Computed values

Mo1 O6 Re1 (P42_12) was studied in GGA-PBE, where its electronic DOS in a window of about ±0.4 eV centered on the Fermi energy equals 0.164 states/eV per atom.
Within GGA-PBE, ZrCo6Ge6 (P6/mmm) (+3% biaxial strain in the (0001) plane) is found to have an electronic DOS in a window of about ±0.4 eV centered on the Fermi energy of 0.790 states/eV per atom, an elastic strain energy of 20.65 meV atom⁻¹ and an average in-plane normal stress (+ tensile, − compressive) of 8.090 GPa.
Within r²SCAN, Al3 C5 Zr3 (P6_3/mmc) (uniaxial strain ∥ [0001]: +1%) is found to have an electronic DOS in a window of about ±0.4 eV centered on the Fermi energy of 0.086 states/eV per atom, an elastic strain energy of 1.319 meV atom⁻¹ and a tension-positive uniaxial stress of 3.429 GPa.
Within r²SCAN, Al2 C4 Ta3 Ti3 (P-3m1) (+1.5% shear deformation between [1-100] and [0001]) is found to have an electronic DOS in a window of about ±0.4 eV centered on the Fermi energy of 0.293 states/eV per atom.
Within revTPSS, C2 Hf3 N4 Nb3 (C2/m) (C2/m-type order, 33% pairs of dissimilar atoms) is found to have an electronic DOS in a window of about ±0.4 eV centered on the Fermi energy of 0.347 states/eV per atom.
Within r²SCAN, Au2 Cu1 Sn3 (P6_3/mmc) (-1.5% (0001) biaxial strain) is found to have an electronic DOS in a window of about ±0.4 eV centered on the Fermi energy of 0.324 states/eV per atom, an elastic strain energy of 5.445 meV atom⁻¹ and an average in-plane normal stress (+ tensile, − compressive) of -2.508 GPa.
Ge2 Mo1 Nb1 Si6 W2 (Pm) (+1% (001) biaxial strain) was studied in GGA-PBEsol, where its electronic DOS in a window of about ±0.4 eV centered on the Fermi energy equals 0.238 states/eV per atom, its elastic strain energy equals 3.862 meV atom⁻¹ and its average in-plane normal stress (+ tensile, − compressive) equals 4.421 GPa.
Within GGA-PBE, Hf1 O8 Ru2 Ti1 (P2/m) (uniaxial strain ∥ [100]: +2.4%) (remark: doubtful: the average over energy may be far from the value at the Fermi level itself, and can even change the other way) is found to have an electronic DOS in a window of about ±0.4 eV centered on the Fermi energy of 0.665 states/eV per atom.